Simulation summary

Task: estimate the AM05 result for SrZn2Sb2 (P-3m1).
Answer: DOS within ~0.2 eV of E_F 0.033 states/eV per atom